Simulation summary

According to r2SCAN+rVV10, HfO2 + 6.25 at.% Sc (cation basis), orthorhombic Pbca, antipolar, with 1.56% of O sites empty to balance the dopant charge (clamped to the polar phase's (111) plane at +3% biaxial strain, in its own lowest orientation, one quasi-random Hf30Sc2O63 cell) has a CN_eff(Sc) of 6.2, a mean interatomic distance from Sc to its bonded neighbors of 2.165 Å, a CN_eff(Hf) of 6.7, a mean interatomic distance from Hf to its bonded neighbors of 2.149 Å, a CN_eff(O) of 3.4 and a mean interatomic distance from O to its bonded neighbors of 2.150 Å.